Computed values

## Zr₂NiZn₁₆ intermetallic in R3m
r²SCAN results
average net Bader charge per Zr atom: 1.47 e
average net Bader charge per Ni atom: -0.41 e
average net Bader charge per Zn atom: -0.16 e

## C1 N1 in Pnnm
r²SCAN results
average net Bader charge per C atom: 1.16 e
average net Bader charge per N atom: -1.16 e

## strontium aluminum nitride Sr₃Al₃N₅ in P1̄
r²SCAN results
average net Bader charge per Sr atom: 1.46 e
average net Bader charge per Al atom: 2.45 e
average net Bader charge per N atom: -2.34 e

## ordered Hf₁.₅Ti₀.₅Rh in P4/mmm
r²SCAN results
average net Bader charge per Hf atom: 1.01 e
average net Bader charge per Ti atom: 0.39 e
average net Bader charge per Rh atom: -1.71 e

## thallium manganese vanadium selenide Tl₃Mn₂VSe₆ in C2/m
r²SCAN results
average net Bader charge per Tl atom: 0.55 e
average net Bader charge per Mn atom: 1.19 e
average net Bader charge per V atom: 1.38 e
average net Bader charge per Se atom: -0.90 e

## Cr1 O7 P2 Zn1 in P1̄
r2SCAN+U results
average net Bader charge per Zn atom: 1.48 e
average net Bader charge per Cr atom: 1.55 e
average net Bader charge per P atom: 3.89 e
average net Bader charge per O atom: -1.54 e

## N2 O6 Sr1 in Pa3̄
r²SCAN results
average net Bader charge per Sr atom: 1.72 e
average net Bader charge per N atom: 0.89 e
average net Bader charge per O atom: -0.58 e

## RbInP2Se7 in C2
r2SCAN+rVV10 results
average net Bader charge per Rb atom: 0.85 e
average net Bader charge per In atom: 1.26 e
average net Bader charge per P atom: 0.52 e
average net Bader charge per Se atom: -0.45 e

## mercury plutonium bromide HgPuBr₆ in C2/m
r2SCAN+rVV10 results
average net Bader charge per Hg atom: 0.78 e
average net Bader charge per Pu atom: 2.06 e
average net Bader charge per Br atom: -0.47 e

## Ga1 N2 P1 V4 in P6̄m2
r²SCAN results
average net Bader charge per V atom: 1.30 e
average net Bader charge per Ga atom: -0.64 e
average net Bader charge per P atom: -1.11 e
average net Bader charge per N atom: -1.73 e

## Li3Np2TiS6 in C2/m
r²SCAN results
average net Bader charge per Li atom: 0.91 e
average net Bader charge per Np atom: 1.86 e
average net Bader charge per Ti atom: 1.69 e
average net Bader charge per S atom: -1.36 e

## Mo1 O5 Si1 Sr1 in C2/c
r2SCAN+U results
average net Bader charge per Sr atom: 1.66 e
average net Bader charge per Mo atom: 2.40 e
average net Bader charge per Si atom: 3.31 e
average net Bader charge per O atom: -1.47 e

## titanium gallium antimonide Ti₅Ga₂Sb in I4/mcm
r²SCAN results
average net Bader charge per Ti atom: 0.98 e
average net Bader charge per Ga atom: -1.52 e
average net Bader charge per Sb atom: -1.86 e

## Ca3Ag8Sn in R3m
r²SCAN results
average net Bader charge per Ca atom: 1.38 e
average net Bader charge per Ag atom: -0.46 e
average net Bader charge per Sn atom: -0.43 e

## C₁₆H₂₀F₁₂O₄ in P1̄
r2SCAN+rVV10 results
average net Bader charge per C atom: 0.74 e
average net Bader charge per H atom: 0.04 e
average net Bader charge per O atom: -1.12 e
average net Bader charge per F atom: -0.67 e

## Ca2 O9 P2 Ti1 in Cc
r²SCAN results
average net Bader charge per Ca atom: 1.69 e
average net Bader charge per Ti atom: 2.38 e
average net Bader charge per P atom: 3.88 e
average net Bader charge per O atom: -1.50 e